We ran r²SCAN+rVV10 on the (110) surface of Cu1 Ge1 N1 O1 (Pmc21) and found that its surface energy is 1.59 J/m2.

We ran DFT (r2SCAN) on the (10-1) surface of Sc5MoN6 (C2/m) and found that its surface energy is 1.44 J/m2.

We ran r²SCAN+rVV10 on the (01-12) surface of thallium arsenic selenide (R3m) and found that its surface energy is 0.30 J/m2.

We ran r²SCAN+rVV10 on the (10-11) surface of Al1 Mg1 O4 Sc1 (R3m) and found that its surface energy is 1.49 J/m2.

We ran DFT (r2SCAN) on the (110) surface of Al4 Cd1 O7 (C2/c) and found that its surface energy is 1.57 J/m2.

We ran DFT (r2SCAN) on the (010) surface of Ga9 Rh3 Y2 (Cmcm) and found that its surface energy is 1.41 J/m2.

We ran r²SCAN+rVV10 on the (001) surface of Ba5 O6 Y1 (C2/m) and found that its surface energy is 0.61 J/m2.

We ran r²SCAN+rVV10 on the (010) surface of KBa2O (Cmme) and found that its surface energy is 0.18 J/m2.